Computed values

* pilsenite (Bi<sub>4</sub>Te<sub>3</sub>) (space group R-3m): HSEsol+SOC calculated electronic gap between occupied and empty levels 0.000 eV
* monoclinic Rb<sub>4</sub>IrO<sub>4</sub> (space group C2/m), neutral O vacancy, 36-atom cell: HSE06 calculated electronic gap between occupied and empty levels 0.842 eV, net spin magnetisation per cell 8 Bohr magnetons, largest on-site spin moment 1.431 Bohr magnetons
* Ga4NP2As (space group Pmm2), neutral Ga vacancy (next to 4 P), 32-atom cell: r2SCAN+SOC calculated electronic gap between occupied and empty levels 0.000 eV
* monoclinic ordered In<sub>1.5</sub>Al<sub>0.5</sub>Se<sub>3</sub> (space group Cm), Bi dopant on a Se site (site 2 of 6), 1 in 18: HSE06+D3(BJ) calculated electronic gap between occupied and empty levels 0.000 eV
* monoclinic In<sub>7</sub>P<sub>6</sub>Sb (space group Cm), Mg dopant on an In site (site 5 of 7), 1 in 21: HSE06 calculated electronic gap between occupied and empty levels 0.000 eV
* InAl2BP4 (space group Pm), neutral Al vacancy (site 1 of 2), 32-atom cell: PBEsol calculated electronic gap between occupied and empty levels 0.000 eV
* monoclinic Cu<sub>2</sub>CdSnS<sub>2</sub>Se<sub>2</sub> (space group C2), As dopant on a Se site, 1 in 8: PBEsol calculated electronic gap between occupied and empty levels 0.000 eV
* monoclinic In<sub>3</sub>Ga<sub>2</sub>AlAs<sub>6</sub> (space group C2), Cd dopant on an In site (site 1 of 2), 16.7% Cd: PBEsol calculated electronic gap between occupied and empty levels 0.000 eV
* monoclinic In<sub>6</sub>P<sub>4</sub>AsSb (space group C2), neutral O in an interstitial position, 36-atom cell: PBEsol calculated electronic gap between occupied and empty levels 0.126 eV
* RbInBiH (space group R3m): vdW-DF2 calculated electronic gap between occupied and empty levels 0.000 eV
* tetragonal WO<sub>3</sub> (space group P4/ncc), Rh dopant on a W site, 25% Rh: HSE06 (remark: doubtful: the moment doesn't fit the electron count, so bands are partly filled on this k-mesh) calculated electronic gap between occupied and empty levels 0.000 eV, net spin magnetisation per cell 2.111 Bohr magnetons, largest on-site spin moment 0.844 Bohr magnetons
* orthorhombic In<sub>2</sub>Al<sub>6</sub>SnSb<sub>7</sub> (space group Imm2), middle pair: HSE06 calculated electronic gap between occupied and empty levels 0.000 eV
* rhombohedral La<sub>2</sub>CoAlO<sub>6</sub> (space group R-3): HSE06 calculated electronic gap between occupied and empty levels 3.945 eV
* AuCoF<sub>6</sub>, Rh dopant on a Co site in a sheet, 1 in 4: r²SCAN calculated electronic gap between occupied and empty levels 0.497 eV
* half-Heusler TiPtGe, Mo dopant on a Ge site, 12.5% Mo: PBEsol calculated electronic gap between occupied and empty levels 0.198 eV
* monoclinic In<sub>6</sub>NP<sub>3</sub>As<sub>2</sub> (space group Pm), Sn dopant on an In site (site 2 of 6), 1 in 12: optB88-vdW calculated electronic gap between occupied and empty levels 0.000 eV
* triclinic HfZrTiPdNi<sub>3</sub>As<sub>4</sub> (space group P1), P dopant on an As site (5-fold site), 1 in 12: r2SCAN+rVV10 calculated electronic gap between occupied and empty levels 0.000 eV
* ZrSnS2Te2 (space group Cm), neutral Sn interstitial, 24-atom cell: HSE06 calculated electronic gap between occupied and empty levels 0.000 eV
* monoclinic Pb<sub>4</sub>Sn<sub>3</sub>S<sub>5</sub>Se<sub>2</sub> (space group Cm), Sb dopant on a Sn site (site 1 of 3), 1 in 9: HSE06 calculated electronic gap between occupied and empty levels 0.000 eV
* InAl5N3As3 (space group Cm), Se substituting for As (site 2 of 3), 1 in 9: optB88-vdW calculated electronic gap between occupied and empty levels 0.000 eV
* GaB2P3 (space group P3m1), Mg substituting for Ga (site 1 of 2), 1 in 8: r2SCAN+D3(BJ)+SOC calculated electronic gap between occupied and empty levels 0.000 eV
* rock-salt SnTe (space group Fm-3m), P substituting for Sn, 1 in 16: r2SCAN+rVV10 calculated electronic gap between occupied and empty levels 0.000 eV
* trigonal Zr<sub>2</sub>TiSe<sub>6</sub> (space group P-3m1), In dopant on a Zr site, 1 in 8: PBEsol (remark: doubtful: a missing or small moment may come from starting with too little spin, or none) calculated electronic gap between occupied and empty levels 0.000 eV
* tetragonal ReSSe (space group I-4m2), neutral Re vacancy, 24-atom cell: HSE06 calculated electronic gap between occupied and empty levels 0.000 eV